gaseous SiS (name: silicon monosulfide) was studied in binary-encounter-Bethe (BEB) theory on G0W0 levels//ωB97X-D3(BJ) (remark: this method missed its lab check), where its peak total electron-impact ionization cross section equals 7.69 Å².